ωB97M-V//r²SCAN+rVV10 run on amorphous HfO2 (6.7 F nm⁻²), ligand transfer F* + HCOOH → HCOO* + HF, which hands HCOO to a top Hf atom (originally bonded to 5 F and 1 O), 1.19 nm² cell (remark: r2SCAN+rVV10 missed its lab check on barriers; a lower path may exist; one patch of a glass that a learned potential made; the barrier may be largely the molecule's release from another site; the surface is metastable, as it has a lower form) finished: E_a from the adsorbed state = 1.15 eV, transition state energy with respect to the separated reactants = -0.28 eV, reverse barrier from the adsorbed products = 0.51 eV, overall activation energy with desorption included, taken as the largest climb from any state to a later one = 1.28 eV
r2SCAN run on InGaZnO4 (amorphous, quench rate = 3 K/ps), O atom (bonded to 3 In and 1 Ga; 3.85 Å from the defect) at interstitial H (charge +1; as a hydroxyl; nearest metals Ga at 2.3 Å, Ga at 2.4 Å, In at 2.6 Å, Ga at 3.0 Å and Ga at 3.0 Å) (remark: not checked against measurements; a learned potential made the glass; without the cell's charged background, about 0.2 eV higher per unit of positive charge; with the core hole its sign may differ) finished: initial-state O 1s core-level binding energy shift relative to the O average in the defect-free film = 0.25 eV, initial-state ΔBE(O 1s) vs. the same atom without the defect = 0.03 eV
r²SCAN+rVV10 run on GaEt3 adsorbed on β-Si3N4(0001) with 6.0 NH2 and 6.0 NH per nm², coverage 0.67 per nm², intact (remark: not checked against measurements) finished: adsorption energy (negative if bound) = -1.21 eV
r²SCAN-D4//ωB97X-D3(BJ) run on the gas-phase ion-pair formation e⁻ + SbH2(NCO) → SbH(NCO)⁺ + H⁻ + e⁻ (remark: not checked against measurements) finished: minimum energy thermochemically required for the reaction at 0 K = 10.27 eV
B3LYP-D4/C-PCM run on second intermediate in the aqueous cleavage of the Si-O bond of SiF3-OGe(OH)3 (a cluster model of SiGe's oxide) by F⁻, 3 further explicit waters, etchant at 1 mol/L, associative path; at this point: adduct finished: Si–O distance to the leaving group = 1.743 Å
r²SCAN ΔSCF run on amorphous In-Ga-Zn oxide (In:Ga:Zn = 2:1:1), Ga atom (neighbours O at 1.77, 1.86, 1.87 and 1.88 Å; nearest metal In at 2.76 Å; 2.41 Å from the defect) at an O vacancy (charge +2; the missing O was bonded to 2 In and 1 Ga; nearest metals In at 2.3 Å, Ga at 2.4 Å, In at 2.4 Å, In at 2.7 Å and Ga at 3.5 Å) (remark: not checked against measurements; a learned potential made the glass; includes a lasting rearrangement of the glass; without the cell's charged background, about 0.2 eV higher per unit of positive charge) finished: Ga 2p core-level shift (CLS) from the mean Ga binding energy in the pristine film = -0.14 eV
ωB97M-V//r²SCAN+rVV10 run on TiCl4 on hydroxylated SrO-terminated tetragonal SrTiO3(001) with 3.3 μ2-OH (Sr–OH–Sr) and 3.3 lattice OH per nm², coverage 0.83 per nm², intact (remark: not checked against measurements; the real surface's reconstruction is left out; the surface is metastable, as it has a lower form; a bond of the surface opens) finished: adsorption energy (negative if bound) = -3.80 eV
ωB97M-V//ωB97X-D3(BJ) run on gaseous Co(CO)(NO)(OH2), name: aqua(carbonyl)(nitrosyl)cobalt (remark: spin-contaminated) finished: positive-ion energy change on relaxing from the neutral's geometry = -0.34 eV, energy change of the anion on relaxation from the neutral geometry (anion consists of weakly bound fragments) = -0.89 eV